First-principles data

crystal  method  total energy with respect to the I4̄2d structure [meV/atom]
spinel magnesium indium selenide  PBE+D3(BJ)  -23.12